DFT results

Within r2SCAN+rVV10, monoclinic In2Cd3Cl8 in C2/m, no. 12 is found to have an electron mass (at 29° from [101]) of 0.32 m_e, an electron mass (along b) of 0.59 m_e and an electron mass (at 15° from [10−1]) of 0.82 m_e.

tetragonal Mn2KCs2Cl7 in I4/mmm, no. 139 was studied in r2SCAN+U+rVV10, where its electron mass (in the ab plane) equals 1.8 m_e and its electron mass (along c) equals 30 m_e.

Within r2SCAN+rVV10, triclinic C26H10N4S4 in P-1, no. 2 is found to have an electron mass (at 3° from b) of 0.65 m_e and an electron mass (at 18° from [101]) of 4.2 m_e.

triclinic C9H21CuIN3 in P-1, no. 2 was studied in r2SCAN+rVV10, where its electron mass (at 14° from [110]) equals 1.5 m_e, its electron mass (at 24° from [10−1]) equals 2.8 m_e and its electron mass (at 25° from [1−10]) equals 3.3 m_e.

monoclinic ThCaK2O4 in P2/m, no. 10 was studied in r²SCAN, where its electron mass (along [101]) equals 0.55 m_e, its electron mass (along b) equals 0.71 m_e and its electron mass (at 4° from [10−1]) equals 1.2 m_e.

Within r2SCAN+rVV10, triclinic C16H12FNO5S in P-1, no. 2 is found to have an electron mass (at 12° from [011]) of 8.3 m_e, an electron mass (at 3° from [01−1]) of 9.9 m_e and an electron mass (at 6° from the normal to the bc plane) of 28 m_e.

Within r²SCAN, orthorhombic RuLaH5 in Immm, no. 71 is found to have an electron mass (along a) of 0.16 m_e, an electron mass (along b) of 3.6 m_e and an electron mass (along c) of 8.8 m_e.

triclinic C14H8Cl2N2O in P-1, no. 2 was studied in r2SCAN+rVV10, where its electron mass (at 7° from c) equals 2.5 m_e, its electron mass (at 9° from the normal to the bc plane) equals 4.8 m_e and its electron mass (at 5° from the normal to the ac plane) equals 15 m_e.

Within r²SCAN, triclinic Nb2Cu3O8 in P-1, no. 2 is found to have an electron mass (at 28° from the normal to the bc plane) of 3.5 m_e, an electron mass (at 32° from c) of 10 m_e and an electron mass (at 44° from b) of 47 m_e.

rhombohedral NbAgO3 in R-3, no. 148 was studied in r²SCAN, where its electron mass (in the ab plane) equals 4.4 m_e and its electron mass (along c) equals 0.96 m_e.

Within r2SCAN+rVV10, CsReCl4 in Ama2 is found to have an electron mass (along c) of 21 m_e and an electron mass (along a) of 28 m_e.

Within r²SCAN, TlAgCu2F8 in I422 is found to have an electron mass (in the ab plane) of 0.72 m_e and an electron mass (along c) of 0.59 m_e.

orthorhombic K3Al2As3O12 in Pna2_1, no. 33 was studied in r²SCAN, where its electron mass (along a) equals 0.54 m_e, its electron mass (along c) equals 0.55 m_e and its electron mass (along b) equals 0.55 m_e.

Within r2SCAN+U+rVV10, PbVI4 in C2/m is found to have an electron mass (at 12° from the normal to the ab plane) of 0.99 m_e, an electron mass (along b) of 1.9 m_e and an electron mass (at 12° from a) of 2.7 m_e.

monoclinic Cd2PbCs2Se4 in C2/m, no. 12 was studied in r2SCAN+rVV10, where its electron mass (along b) equals 0.30 m_e, its electron mass (at 10° from a) equals 0.49 m_e and its electron mass (at 10° from the normal to the ab plane) equals 1.2 m_e.

Within r2SCAN+rVV10, tetragonal SrBa3S4 in P4/mmm, no. 123 is found to have an electron mass (in the ab plane) of 0.38 m_e and an electron mass (along c) of 0.75 m_e.